- rock-salt HfC in Fm-3m, -2.4% biaxial strain in the (001) plane: PET-OMat-S (machine-learned potential) energy relative to the unstrained cell 26.82 meV/atom, mean in-plane stress, positive in tension -15.29 GPa
- SiO2 in C2, +1.2% shear strain between [100] and [010]: PBEsol energy relative to the unstrained cell 0.113 meV/atom, shear stress 0.170 GPa
- Mo<sub>3</sub>WN<sub>4</sub> in P-3m1, No. 164, uniaxial [1-100] strain of -1%: PET-MAD-S 1.6 (machine-learned potential) energy relative to the unstrained cell 1.134 meV/atom, uniaxial stress, positive in tension -3.609 GPa
- Ga<sub>3</sub>AlLi<sub>4</sub>O<sub>8</sub> in P1, No. 1, biaxial ε<sub>∥</sub> = -1.2%, (001) plane: PET-OMAD-S+D3(BJ) (machine-learned potential) energy relative to the unstrained cell 1.539 meV/atom, mean in-plane stress, positive in tension -1.951 GPa
- Ga<sub>4</sub>ZnCdO<sub>8</sub> in F-43m, No. 216, uniaxial [110] strain of +1.2%: MACE-MPA-0+D3(BJ) (machine-learned potential) energy relative to the unstrained cell 0.824 meV/atom, uniaxial stress, positive in tension 1.971 GPa
- β-Sn3N4 in P63/m, +1% biaxial strain in the (0001) plane: PET-MAD-S 1.6 (machine-learned potential) energy relative to the unstrained cell 2.267 meV/atom, mean in-plane stress, positive in tension 2.157 GPa
- cubic sodium tetraselenoantimonate, biaxial ε<sub>∥</sub> = -2.4%, (001) plane: PBE+D3(BJ) energy relative to the unstrained cell 4.027 meV/atom, mean in-plane stress, positive in tension -1.050 GPa
- AlBN2 in Pmc21, +3% uniaxial strain along [100]: LDA energy relative to the unstrained cell 10.00 meV/atom, uniaxial stress, positive in tension 13.24 GPa
- Al<sub>5</sub>GaP<sub>3</sub>Sb<sub>3</sub> in Cm, No. 8, uniaxial [010] strain of -1%: PET-OMat-S (machine-learned potential) energy relative to the unstrained cell 0.621 meV/atom, uniaxial stress, positive in tension -0.798 GPa
- Mo<sub>2</sub>S<sub>3</sub>Te in P3m1, No. 156, +1% strain along [11-20], no Poisson relaxation: LDA energy relative to the unstrained cell 1.252 meV/atom, uniaxial stress, positive in tension 2.110 GPa
- SnGe in Fmmm, No. 69, biaxial ε<sub>∥</sub> = +3%, (001) plane: MACE-MPA-0 (machine-learned potential) energy relative to the unstrained cell 5.954 meV/atom, mean in-plane stress, positive in tension 1.256 GPa
- ZrLa<sub>2</sub>MgO<sub>6</sub> in P2<sub>1</sub>/c, No. 14, +1.5% strain along [100], no Poisson relaxation: PBEsol energy relative to the unstrained cell 2.170 meV/atom, uniaxial stress, positive in tension 3.951 GPa
- rutile titanium(IV) oxide, biaxial ε<sub>∥</sub> = -1.5%, (001) plane: GFN1-xTB (tight binding) energy relative to the unstrained cell 3.356 meV/atom, mean in-plane stress, positive in tension -3.976 GPa
- β′-ZnAg in Pm-3m, No. 221, uniaxial [110] strain of +0.75%: PBE (remark: doubtful: the k-mesh, or the interpolation on it, may be too coarse) energy relative to the unstrained cell -1.217 meV/atom, uniaxial stress, positive in tension -0.925 GPa
- 8H-zinc(II) sulfide, biaxial ε<sub>∥</sub> = -1%, (10-10) plane: PBEsol energy relative to the unstrained cell 1.828 meV/atom, mean in-plane stress, positive in tension -1.380 GPa
- CrV<sub>3</sub>O<sub>8</sub> in Cmmm, No. 65, +1.5% (001) biaxial strain, out-of-plane dimension fixed: revPBE (remark: doubtful: it includes the strain energy of another functional's geometry) energy relative to the unstrained cell -13.39 meV/atom
- Ti<sub>2</sub>ZrBa<sub>3</sub>O<sub>9</sub> in P4/mmm, No. 123, biaxial ε<sub>∥</sub> = -2.4%, (001) plane: rigid-ion Morse (force field) energy relative to the unstrained cell 15.68 meV/atom, mean in-plane stress, positive in tension -8.107 GPa
- GaAl2PAs2 in P3m1, +2% biaxial strain in the (0001) plane, other dimensions held: GFN1-xTB (tight binding) energy relative to the unstrained cell 8.167 meV/atom, mean in-plane stress, positive in tension 2.788 GPa
- Er2CuAl3 in R-3m, +1.6% uniaxial deformation along [0001]: SevenNet-0 (machine-learned potential) energy relative to the unstrained cell 1.407 meV/atom, uniaxial stress, positive in tension 1.476 GPa
- perovskite gadolinium scandium oxide, uniaxial [100] strain of -1.5%: PET-OMat-S (machine-learned potential) energy relative to the unstrained cell 2.092 meV/atom, uniaxial stress, positive in tension -3.465 GPa
- LaCo3B4O12 in R32, +3% biaxial strain in the (0001) plane: SevenNet-l3i5 (machine-learned potential) energy relative to the unstrained cell 13.94 meV/atom, mean in-plane stress, positive in tension 7.253 GPa
- GaI<sub>3</sub>O<sub>9</sub> in P6<sub>3</sub>, No. 173, +3.6% (0001) biaxial strain, out-of-plane dimension fixed: CHGNet 0.3.0 (machine-learned potential) energy relative to the unstrained cell 4.453 meV/atom, mean in-plane stress, positive in tension 1.345 GPa
- Al<sub>4</sub>ZnPd in I422, No. 97, biaxial ε<sub>∥</sub> = -1.2%, (100) plane: PET-OMat-S (machine-learned potential) energy relative to the unstrained cell 1.807 meV/atom, mean in-plane stress, positive in tension -1.562 GPa
- SnSi3Ge4 in Pmm2, -1.5% biaxial strain in the (001) plane: PBEsol energy relative to the unstrained cell 4.480 meV/atom, mean in-plane stress, positive in tension -2.062 GPa
- Cs<sub>5</sub>Cl<sub>3</sub>Br<sub>2</sub> in Cmmm, No. 65, uniaxial [010] strain of +2%: vdW-DF-cx energy relative to the unstrained cell 1.237 meV/atom, uniaxial stress, positive in tension 0.548 GPa
- AlGa<sub>3</sub>As<sub>4</sub> in P3m1, No. 156, biaxial ε<sub>∥</sub> = +1%, (0001) plane: PBEsol energy relative to the unstrained cell 2.247 meV/atom, mean in-plane stress, positive in tension 1.581 GPa
- Sc<sub>2</sub>GeSiO<sub>7</sub> in Cm, No. 8, biaxial ε<sub>∥</sub> = +0.8%, (001) plane: PBEsol energy relative to the unstrained cell 0.837 meV/atom, mean in-plane stress, positive in tension 1.453 GPa
- Ti<sub>3</sub>ZrSi<sub>2</sub>Ge<sub>2</sub> in Pm, No. 6, biaxial ε<sub>∥</sub> = -1%, (001) plane: PET-OMat-S (machine-learned potential) energy relative to the unstrained cell 2.394 meV/atom, mean in-plane stress, positive in tension -2.349 GPa
- rutile tin(IV) oxide in P4<sub>2</sub>/mnm, No. 136, uniaxial [100] strain of +1.5%: PW91 energy relative to the unstrained cell 0.926 meV/atom, uniaxial stress, positive in tension 1.676 GPa
- InBN<sub>2</sub> in P-4m2, No. 115, uniaxial [110] strain of +0.5%: PBE energy relative to the unstrained cell 0.148 meV/atom, uniaxial stress, positive in tension 1.031 GPa
- GaInO<sub>3</sub> in Cm, No. 8, +3% strain along [001], no Poisson relaxation: PBEsol energy relative to the unstrained cell 7.654 meV/atom, uniaxial stress, positive in tension 7.229 GPa
- β-trisilicon tetranitride, biaxial ε<sub>∥</sub> = -0.8%, (0001) plane: PET-OMAD-S (machine-learned potential) energy relative to the unstrained cell 2.216 meV/atom, mean in-plane stress, positive in tension -4.257 GPa